formula & symmetry & system & theory & magnetic moment of Cr (in the lowest state) [μB] \\
\hline
hexagonal HfB2 & P6/mmm & Cr interstitial migration & RPBE on r2SCAN geometries & 1.34 \\